First-principles data

We ran rev-vdW-DF2 on the reaction MoO2(acac)2* → MoO(acac)2* + O* on Mo(321) precovered with 5.4 Si per nm² (1.67 nm² cell, acac: acetylacetonate) (remark: this method missed its lab check on clean surfaces' barriers) and found that its E<sub>TS</sub> − E<sub>IS</sub>, with the adsorbed reactant as initial state is 0.16 eV and its saddle-point energy with respect to the gaseous reactant is -3.85 eV. When the aluminum–silicon complex (Al<sub>Si</sub>–Si<sub>N</sub>) in beta-silicon nitride (ground-state configuration in each charge state) is calculated with DD-r2SCAN (remark: not checked against measurements), the V<sub>rel</sub> (q = +2, E<sub>F</sub> = VBM) is 9.4 Å3, the relaxation volume of the defect with charge +2, electron chemical potential at the CBM is 13.9 Å3, the strain derivative of the defect formation energy, dE_f/dε, for biaxial tension in the (001) plane, q = +2, E<sub>F</sub> at the VBM is -386 meV/%, the lowest slope of formation energy vs. tensile strain among defect orientations, uniaxial stress along [100], charge +2, Fermi level at the valence band maximum is -264 meV/% and the max. dE_f/dε over orientations (uniaxial stress ∥ [100], tensile ε > 0, q = +2, E<sub>F</sub> = E<sub>VBM</sub>) is 93 meV/%. We ran HSE06-D3(BJ)//r2SCAN+rVV10 with a CCSD(T) cluster correction on the etch step (*O)2SiF2 + HF(g) → (*O)SiF3 + *OH (HF breaking the Si-O back bond; once the site has reacted with 1 HF) on α-SiO<sub>2</sub> (cristobalite) (101) functionalized with 4.9 NH<sub>2</sub> groups per nm² (1.63 nm² surface cell) (remark: r2SCAN+rVV10 missed its lab check on barriers; the surface is metastable, as it has a lower form) and found that its intrinsic activation barrier (referenced to the adsorbed reactants) is 1.54 eV, its TS energy relative to isolated reactants is 0.98 eV and its energy barrier for the reverse reaction is 1.01 eV. We ran TASK on a Si vacancy near the a-SiO<sub>2</sub>/a-InGaZnO<sub>4</sub> heterojunction (1.8 Å into the a-SiO<sub>2</sub> from interface 1) (remark: one site in one model; includes a wider rearrangement of the stack; an unsure charge correction; the same calculation in HSE06 missed its lab check) and found that its thermodynamic charge-state transition energy (0/-2) measured from the valence band top of amorphous InGaZnO<sub>4</sub> is 1.01 eV and its thermodynamic charge-state transition energy (-2/-4) measured from the valence band top of amorphous InGaZnO<sub>4</sub> is 1.16 eV. When a regular In-O bond near the interface of Al2O3 on cation-terminated In0.5Ga0.5As(001) (0.5 Å into the amorphous Al2O3 from interface 1, the upper cation-terminated (001) face of In0.5Ga0.5As against Al2O3, total charge 0, reaction: In-O + H2O → In-OH + H-O) is calculated with r2SCAN meta-GGA (remark: one path at one site in one model; the products have a lower arrangement; only H's modes are counted, with one too many at the saddle; not checked against measurements), the ZPE correction to the forward barrier (H) is -0.006 eV, the zero-point energy correction to the forward activation energy, with deuterium is -0.005 eV, the zero-point energy correction to the reverse barrier for hydrogen is 0.022 eV, the zero-point energy correction to the reverse barrier for deuterium is 0.016 eV, the ZPE correction to ΔE<sub>rxn</sub> with ordinary hydrogen (protium) is -0.029 eV and the zero-point energy contribution to ΔE of reaction, with deuterium is -0.020 eV. When intact adsorbed hexafluorobutadiene on clean monoclinic HfO<sub>2</sub>(-111) surface (adsorbate coverage of 0.76 per nm²) is calculated with r2SCAN on r2SCAN+rVV10 geometries (remark: at best metastable, as a reacted form is lower), the vacuum level with the adsorbate relative to that of the adsorbate-free surface is 0.55 eV. When an In atom (bonded to 5 O at 2.09 to 2.28 Å) in a-In-Zn-O (cation ratio In:Zn = 5:1) (quenched sample no. 3, free of defects) is calculated with r2SCAN meta-GGA (remark: such values missed their lab check, which had only other elements; a learned potential made the glass), the nuclear quadrupole interaction constant C_Q(¹¹⁵In) is 327 MHz and the EFG tensor asymmetry is 0.49. When a Ga atom (bonded to 3 N at 1.87 to 2.10 Å and 1 Si at 2.47 Å; 1.8 Å from the defect's centre; 1.1 Å into the Al0.25Ga0.75N from the interface at the N face (000-1) of Al0.25Ga0.75N) at an N vacancy (charge -1; 0.8 Å into the Al0.25Ga0.75N from the interface at the N face (000-1) of Al0.25Ga0.75N) in a stack of Si<sub>3</sub>N<sub>4</sub>/Al<sub>0.25</sub>Ga<sub>0.75</sub>N stack with interfaces on the polar Al<sub>0.25</sub>Ga<sub>0.75</sub>N faces is calculated with PBEsol ΔSCF on HSE06 geometries (remark: atoms' shifts narrowly missed their lab check; one small model of the interface), the Ga 2p CLS vs. the mean BE in the defect-free Al<sub>0.25</sub>Ga<sub>0.75</sub>N interior is -0.80 eV, the initial-state contribution to the Ga 2p core-level shift relative to the mean line position inside defect-free Al<sub>0.25</sub>Ga<sub>0.75</sub>N is -0.45 eV and the contribution of final-state effects to the gallium 2p XPS peak shift from the mean position inside the Al<sub>0.25</sub>Ga<sub>0.75</sub>N without the defect is -0.35 eV. When cyclo[C(CH3)CH(Si)CHCHCH] adsorbed on Sc/Si-terminated ScSi(010) (axes c < a < b) is calculated with rev-vdW-DF2 (remark: this method missed its lab check; some starts fell apart, so it may be short-lived), the formation energy (gas-phase references: CH<sub>4</sub>, SiH<sub>4</sub>, H<sub>2</sub>) is 5.15 eV. We ran r2SCAN meta-GGA on vanadium diffusion by exchange with a vacancy in purple gold in Fm-3m (Al-site substitutional–vacancy pair, vacancy also on the Al site) and found that its Bader atomic charge of vanadium in the transition-state configuration is 0.83 e, its transition-state vanadium magnetic moment is 2.33 μ_B, its relaxation volume at the saddle point is -0.1 Å3, its nearest vanadium-aluminum distance at the transition state is 2.67 angstrom and its nearest vanadium-gold distance at the transition state is 2.86 angstrom. We ran r2SCAN+rVV10 on one N2 molecule in ZrSiO<sub>4</sub> with an amorphous structure (at one cell's bottleneck, in a ring of 5 Zr, 4 Si and 9 O atoms, centred 1.87 Å from the nearest atom of the undisturbed glass, closest contact N to O 2.45 Å, at the transition state) (remark: a learned potential made the glass; bonds of the glass change) and found that its net Bader charge on the molecule is -0.04 e, its molecular bond distance d<sub>mol</sub> is 1.112 angstrom, its greatest distance moved by any atom of the glass is 1.32 angstrom and its glass deformation energy E<sub>def</sub> is 0.84 eV. When an otherwise bare anatase TiO<sub>2</sub>(001) slab carrying 1.6 adsorbed HCl per nm² (1.28 nm² surface cell) is calculated with r2SCAN+rVV10 (remark: a rebuilt layer, which a real surface needn't reach; from a provisional projection; the starting surface has a lower form), the mean Cl-Ti ICOHP for added chlorine bonded to 1 Ti is -4.13 eV and the ICOBI bond index of the Cl–Ti bonds, averaged over added Cl with Ti coordination number 1 is 0.81. When an O atom (bonded to 3 Ga at 1.87 to 1.95 Å) in a-Ga-Zn-O (cation ratio Ga:Zn = 1:1) (quenched sample no. 5, free of defects) is calculated with r2SCAN meta-GGA (remark: such values missed their lab check; a learned potential made the glass), the ¹⁷O C_Q is 5.69 MHz and the EFG tensor asymmetry is 0.58. When a zirconium substitutional on antimony in orthorhombic antimony triselenide in Pnma (Wyckoff position 4c, coordinated by 5 Se at an average distance of 2.84 Å) is calculated with r2SCAN+rVV10, the closest zirconium–selenium distance, charge state +1 is 2.75 angstrom, the displacement of Zr from the lattice site in charge state +1 is 0.47 angstrom, the closest zirconium–selenium distance, charge state -1 is 2.75 angstrom and the displacement of Zr from the lattice site in charge state -1 is 0.43 angstrom. When the ligand transfer F* + Ga(CH3)3 → CH3* + GaF(CH3)2, which hands CH3 to a top La atom (originally bonded to 9 F) on (0001) facet of LaF<sub>3</sub> (1.33 nm² surface cell) is calculated with r2SCAN+rVV10, the Bader charge on the reacting La atom in the transition state is 2.29 e, the Bader charge on the reacting F atom in the transition state is -0.80 e, the Bader charge on the reacting Ga atom in the transition state is 1.48 e and the Bader charge on the reacting C atom in the transition state is -0.42 e. When the reaction Ru(CH3)Cp(CO)2* → Ru(cyclo[CCHCHCHCH])(CH3)(CO)2* + H* on Ru(0001) precovered with 7.5 CO per nm² (1.59 nm² cell) is calculated with harmonic transition-state theory on RPBE//rev-vdW-DF2 (remark: may be too fast, as any rise to the separated fragments isn't counted), the log10 γ (reaction probability per gas-phase collision with the surface, no blocking by the layer, 300 °C) is -26.6. We ran rev-vdW-DF2//r2SCAN+rVV10 on the reaction Zr* + 4 F* + 2 SiBr4(g) → Zr vacancy + ZrF2Br2(g) + 2 SiFBr3(g) at a top Zr atom (originally bonded to 6 F) on amorphous-state ZrF<sub>4</sub> (1.39 nm² surface cell) (remark: r2SCAN+rVV10 missed its lab check on which materials etch; one site of one small amorphous model) and found that its energy of the overall reaction per atom removed is 1.88 eV. We ran r2SCAN+rVV10 on wurtzite AlN with Li on 4.17% of the cation sites and Si on 8.33% of the cation sites (stress-free, one quasi-random Al42Si4Li2N48 cell, uniform polarization reversal through the layered hexagonal structure) (remark: not checked against measurements) and found that its polarization switching barrier is 230.6 meV per formula unit, its relative energy of the reversed state (initial state = 0, dopants not redistributed) is -3.2 meV per formula unit and its P<sub>s</sub> = ΔP/2 along the c axis is 135.9 μC/cm². When an O atom (bonded to 3 Ga; 2.59 Å from the defect) at an O vacancy holding two H (charge +2; as one H on metal and a hydroxyl; the missing O was bonded to 3 Ga; nearest metals Ga at 1.9 Å, Ga at 2.3 Å, Ga at 2.5 Å, Ga at 2.7 Å and Ga at 2.9 Å) in glassy Ga<sub>2</sub>O<sub>3</sub> is calculated with r2SCAN meta-GGA (remark: not checked against measurements; a learned potential made the glass; without the cell's charged background, about 0.2 eV higher per unit of positive charge; with the core hole its sign may differ), the initial-state O 1s core-level binding energy shift relative to the O average in the defect-free film is 0.80 eV and the O 1s BE shift (initial state only, same atom, defective minus pristine) is 0.50 eV. We ran r2SCAN ΔSCF on r2SCAN+rVV10 geometries on a surface Ta atom (bonded to H and 10 Ta, and to 2 B of the adsorbate; level with the adsorbate-free surface's top heavy atom; one of 2 alike) beside reacted B2H6 (split into 2 × BH2 (on Ta) and 2 × H (on Ta)) on pristine tantalum (110) substrate (adsorbate coverage of 0.81 per nm²) (remark: its lab check passed, but had no case like this; other products may be lower) and found that its binding energy of the Ta 4f7/2 photoemission line (zero at the Fermi level, calibrated using one measured line) is 21.93 eV, its Ta 4f7/2 chemical shift referenced to the substrate's own Ta 4f7/2 line is 0.37 eV, its Ta 4f7/2 BE shift from the substrate line (initial-state part only) is 0.36 eV and its final-state term of ΔE<sub>B</sub>(Ta 4f7/2) relative to the substrate peak is 0.01 eV. When perovskite BaTiO3 with 1 Sc for Ti and 1 Nb for Ti in 8 formula units (lowest arrangement found, stress-free, space group Cm, pseudocubic axes a ≤ b ≤ c) is calculated with DFT-LDA (remark: the same calculation in PBEsol on the r2SCAN+rVV10 structure missed its lab check), the electronic dielectric constant along a is 5.98, the b-axis optical permittivity is 5.98 and the ε<sub>∞</sub> along c is 5.76. We ran HSE06 hybrid DFT on the carbon–titanium complex (C<sub>N</sub>–Ti<sub>Al</sub>) in aluminum nitride (charge +1, spin 1/2, about C3v symmetry, nucleus: C with 1 Ti at 1.97 Å and 3 Al at 1.98 Å, part of the defect and with the most spin) and found that its A<sub>iso</sub>(¹³C) is 35.1 MHz, its anisotropic ¹³C HFC A<sub>aniso</sub> (A∥ = A<sub>iso</sub> + 2A_aniso) is 56.8 MHz, its local spin population from Voronoi analysis is 0.608 electrons, its s contribution to the site's PAW-sphere spin magnetisation is 0.016 electrons and its N<sub>p</sub>↑ − N<sub>p</sub>↓ in the atom's PAW sphere is 0.321 electrons. We ran r2SCAN meta-GGA on the zinc–vacancy complex (Zn<sub>Ga</sub>–V<sub>Sb</sub>) in gallium antimonide (ground-state configuration in each charge state) (remark: not checked against measurements) and found that its relaxation volume of the defect with charge 0 is -16.5 Å3, its (dE_f/dε_∥)_min over orientations, (001) biaxial strain, tension positive, q = 0 is 34 meV/%, its upper bound over defect orientations of the formation energy change per unit tensile biaxial strain in the (001) plane, defect charge 0 is 122 meV/%, its strain derivative of the defect formation energy for uniaxial stress along [110] (tensile strain positive), charge state 0, minimum over defect orientations is 7 meV/% and its dE_f/dε for uniaxial stress ∥ [110] (ε > 0 in tension, q = 0, max. over orientations) is 112 meV/%. When the reaction Ni(CH2CHCH2)(Cp)* → Ni(CH2CHCH)(Cp)* + H* on Ni-terminated δ-Ni2Si(100) (axes b < a < c) precovered with 13.4 Si per nm² (surface cell area 1.05 nm²) is calculated with rev-vdW-DF2 (remark: the surface itself rearranges), the transition-state C–H bond length for the bond being broken is 1.59 angstrom, the rigid-slab imaginary frequency at the first-order saddle point, given as a positive number is 1340 cm-1, the net atomic Bader charges summed over the adsorbate in the transition state is -0.89 e and the ΔZPE‡ (forward) is -0.20 eV. We ran HSE06 on r2SCAN geometries on a Ga atom (bonded to 5 O; 2.54 Å from the defect) at an O vacancy (charge +2; the missing O was bonded to 1 In, 1 Ga and 2 Zn; nearest metals In at 2.2 Å, Zn at 2.3 Å, Ga at 2.5 Å, Zn at 2.6 Å and In at 3.6 Å) in amorphous InGaZnO_x (In/Ga/Zn molar ratio 3/2/1) (remark: such values missed their lab check; a learned potential made the glass; includes a lasting rearrangement of the glass) and found that its ⁷¹Ga quadrupole coupling constant (C_Q) is -13.1 MHz. We ran HSE06 on r2SCAN geometries on a Ga atom (with a share of the trapped electrons; neighbours O at 1.85, 1.90 and 1.95 Å; nearest metal Ga at 2.39 Å; 1.49 Å from the defect) at an O vacancy (charge 0; the missing O was bonded to 3 Ga; nearest metals Ga at 1.5 Å, Ga at 1.6 Å, Ga at 2.8 Å, Ga at 3.1 Å and Ga at 3.7 Å) in a-Ga-Zn-O (cation ratio Ga:Zn = 5:1) (remark: such values missed their lab check; a learned potential made the glass) and found that its ⁷¹Ga quadrupole coupling constant (C_Q) is -29.6 MHz and its EFG tensor asymmetry is 0.60. When the etch step (*N)(*O)2SiF + HF(g) → (*N)(*O)SiF2 + *OH (HF breaking the Si-O back bond) on amorphous Si2N2O with 1.7 NH2, 3.4 OH and 3.4 NH per nm² (at the Si that starts bonded to F at 1.59, O at 1.62, O at 1.62 and N at 1.70 Å, whose 1.62 Å bond breaks, 1.18 nm² cell) is calculated with r2SCAN+rVV10 (remark: its edge-sharing tetrahedra may be unusually reactive; one patch of a glass that a learned potential made; one site of one small amorphous model; the surface is metastable, as it has a lower form), the out-of-plane dipole change per cell with the reaction products still adsorbed (relative to the surface before reaction, positive outwards) is 0.07 e Å. When an iodine substitutional on sulfur in stibnite antimony sulfide (4c Wyckoff site, 3 Sb neighbors at an average of 2.63 Å, chemical potentials referenced to the elemental phases (Δμ<sub>i</sub> = 0)) is calculated with HSE06 hybrid DFT (remark: not checked against measurements), the defect formation enthalpy with the Fermi energy at midgap is 0.33 eV, the thermodynamically stable charge state at E<sub>F</sub> = E<sub>VBM</sub> + E<sub>g</sub>/2 is 1 e, the formation energy (charge +1, Fermi level at VBM) is -0.59 eV and the formation energy (charge -1, Fermi level at VBM) is 2.21 eV. We ran HSE06 hybrid DFT on the yttrium–hydrogen complex (Y<sub>Zr</sub>–H<sub>i</sub>) in monoclinic zirconium dioxide (charge -1, spin 1/2, about C1 symmetry, nucleus: Y with 7 O at 2.16 to 2.36 Å, part of the defect, 4.25 Å from the atom with the most spin) (remark: hardly checked against measurements for such a metal; this charge is never the stable one; the isotropic part lacks core polarization) and found that its isotropic hyperfine constant a of yttrium-89 is -0.06 MHz and its anisotropic ⁸⁹Y hyperfine parameter b (A∥ = a + 2b) is -0.03 MHz. When the antipolar Pbca phase of HfO<sub>2</sub> with La substituted on 6.25% of the cation sites and 1.56% of the O sites vacant for charge compensation (on a (111) polar-phase template at -1% epitaxial strain, in its own energetically favored orientation, one Hf<sub>30</sub>La<sub>2</sub>O<sub>63</sub> quasirandom configuration) is calculated with r2SCAN meta-GGA (remark: not checked against measurements), the shortest cell edge in the pseudocubic setting is 5.017 angstrom, the intermediate-length cell edge in the pseudocubic setting is 5.085 angstrom and the largest pseudocubic lattice parameter is 5.247 angstrom. When a cadmium substitutional on nitrogen in tantalum mononitride in P-62m (chemical-potential range limited by precipitation of the pure elements or by vacancies forming spontaneously, without other compounds as competing phases) is calculated with PBEsol on r2SCAN geometries (remark: not checked against measurements; may not be converged with the cell's size), the solution energy of Cd under Ta-rich conditions, relative to bulk Cd is 8.77 eV and the solution energy of Cd under N-rich conditions, relative to bulk Cd is 11.46 eV. When the yttrium–zirconium complex (Y<sub>La</sub>–Zr<sub>La</sub>) in A-type lanthana (charge 0, spin 1/2, about Cs symmetry, nucleus: Zr with 5 O at 2.06 to 2.13 Å, part of the defect and with the most spin) is calculated with r2SCAN on HSE06 geometries (remark: this charge is never the stable one), the local spin population from Voronoi analysis is 0.164 electrons.